Calculated properties

Compound	Symmetry	Case	Method	Remark	Result
amorphous 1:3:2 indium-gallium-zinc oxide	-	O atom (bonded to 2 In, 1 Ga and 1 Zn; to 1 In, 1 Ga and 1 Zn without the defect; 2.40 Å from the defect) at an O vacancy (charge 0; the missing O was bonded to 1 In and 3 Ga; nearest metals Ga at 1.4 Å, Ga at 1.5 Å, Ga at 2.4 Å, In at 2.4 Å and Ga at 3.2 Å)	r²SCAN	such values missed their lab check; a learned potential made the glass	¹⁷O C_Q 1.00 MHz; quadrupolar asymmetry 0.28
lone iridium atom adsorbed on the (110) plane of its own fcc crystal (Ir)	-	in a larger supercell of 160 lattice sites, no surface reconstruction	RPBE	the same calculation in r2SCAN missed its lab check	activation energy for migration along [-110] 0.91 eV; migration barrier perpendicular to [-110] 0.91 eV
amorphous Ga-Zn oxide (Ga:Zn = 1:2)	-	18 non-hydroxyl O atoms (those within 4 Å of the defect) at an O vacancy holding two H (charge +2; as one H on metal and a hydroxyl; the missing O was bonded to 1 Ga and 3 Zn; nearest metals Ga at 1.9 Å, Zn at 1.9 Å, Zn at 2.1 Å, Zn at 2.8 Å and Zn at 3.3 Å)	r²SCAN	not checked against measurements; a learned potential made the glass; without the cell's charged background, about 0.2 eV higher per unit of positive charge	initial-state contribution to the mean oxygen 1s binding-energy shift from the same atoms in the absence of the defect 0.11 eV
wurtzite ZnO alloyed with Na and In at 8.33% and 8.33% of the cation sites, respectively	-	zero stress, single Zn40Na4In4O48 SQS, monodomain state	DFT-LDA	not checked against measurements; the gap is narrow, which makes responses unsure	stiffness tensor element c11 196 GPa; stiffness tensor element c12 124 GPa; stiffness tensor element c13 110 GPa; stiffness tensor element c33 189 GPa; stiffness tensor element c44 34 GPa
NiAl	Pm-3m	In migration by the vacancy mechanism, on Al's site, paired with a vacancy of Al	r²SCAN	not checked against measurements	Eb(solute–vacancy), with Eb > 0 for attraction 0.42 eV
free-standing (010) slab of monoclinic (P21/c) HfO2 with 12 cation layers	-	uncovered surfaces	r2SCAN+rVV10	not checked against measurements	specific surface energy (mean of both faces) 1.82 J/m²; total energy relative to the bulk m-phase (P21/c) 249.2 meV per cation; absolute difference in E_vac between the top and bottom surfaces 0.00 eV
isolated neutral Co–Au atom pair	-	lowest-energy state found, separate α and β spatial orbitals	scalar-relativistic Hartree-Fock	unlike r2SCAN's	Nα − Nβ at R = 0.6 Å 2; Nα − Nβ at R = 0.7 Å 2; Nα − Nβ at R = 0.8 Å 2; Nα − Nβ at R = 0.9 Å 2; Nα − Nβ at R = 1 Å 4; Nα − Nβ at R = 1.1 Å 4
gas-phase negative-ion formation process TaF + e⁻ → F + Ta⁻	-	-	PBE0-D3(BJ)//ωB97X-D3(BJ)	not checked against measurements; includes a large, rough spin-orbit shift; an atom's spin-orbit lowering may be too small	thermochemical threshold at 0 K 5.74 eV
gaseous CH3C(CH3)C(CH3)CH3	-	p = 10 Pa, p(N2) = 100 Pa	unimolecular rate theory on PBE0-D3(BJ)	the same calculation in ωB97M-V missed its lab check on main-group rates; faster routes may be missing	log10 of the total rate of unimolecular breakdown in one step, in s⁻¹, at 100 °C -22.6; log10 of the total rate of unimolecular breakdown in one step, in s⁻¹, at 200 °C -15.1; log10 of the total rate of unimolecular breakdown in one step, in s⁻¹, at 300 °C -10.2; log10 of the total rate of unimolecular breakdown in one step, in s⁻¹, at 400 °C -6.7; temperature for a total one-step unimolecular decomposition rate of 0.01 s⁻¹ 605 °C
B–F bond cleavage in [BF3-F]⁻ by OH⁻ in aqueous solution	-	3 additional explicit water molecules, 1 M etchant, direct pathway without adduct formation	PBE0-D3(BJ)/SMD//B3LYP-D4	this method missed its lab check; the change with temperature is unreliable; continuum solvation is poor at so high a charge	log10 k (Eyring, per bond, k in s⁻¹, 80 °C, 1 M etchant) -17.9
hydroxylated α-cristobalite SiO2(101) with 4.9 single silanols per nm²	-	etch step (*O)3Si(OH) + HCl(g) + H2O(g) → (*O)3SiCl + H2O(g) + H2O(g) (HCl replacing OH, with H2O as the proton's relay), surface unit cell of 1.63 nm²	r2SCAN+rVV10	the saddle covers only a later part of the step	r(Si-Cl) at the TS, bond formed 2.10 angstrom; O-H distance at the transition state (a bond that the reaction forms, shorter of two) 0.97 Å; O-H distance at the transition state (a bond that the reaction forms, longer of two) 0.98 Å; chlorine-hydrogen distance in the transition-state geometry, for the bond that breaks 3.02 angstrom; oxygen-hydrogen distance in the transition-state geometry, for the bond that breaks 1.79 angstrom; silicon-oxygen distance in the transition-state geometry, for the bond that breaks 2.38 angstrom
H at the asymmetric 70° grain boundary (10 -6 -4 1)/(8 -6 -2 -9) in hcp Ru	-	lowest arrangement found, 3.97 solute atoms per nm²	GGA-PBEsol	not checked against measurements	segregation energy per solute, mean, from its most favourable site in bulk Ru (negative if bound) -0.36 eV